First-principles data

| crystal | case | method | remark | result |
|---|---|---|---|---|
| polar orthorhombic HfO2 (space group 29) with cation-site Mn at 3.12% and compensating O vacancies on 1.56% of the O sublattice | stress-free, single Hf31MnO63 special quasirandom structure, collective polarization reversal through the nonpolar tetragonal intermediate | HSE06 on r²SCAN+rVV10 geometries | not checked against measurements | activation barrier for ferroelectric switching 62.8 meV per formula unit |
| amorphous In-Zn oxide (In:Zn = 1:1) | O atom (bonded to 3 In and 1 Zn at 2.01 to 2.38 Å), defect-free, quenched sample 2 | r²SCAN with semicore states | such values missed their lab check; a learned potential made the glass | electric quadrupole coupling constant C_Q of the O-17 nucleus -3.92 MHz |